Simulation summary

r2SCAN+rVV10 run on CdMnAl4Se8 in P-4, No. 81 finished: distance between the nearest aluminum and selenium atoms = 2.40 Å, distance between the nearest manganese and selenium atoms = 2.55 Å, distance between the nearest cadmium and selenium atoms = 2.63 Å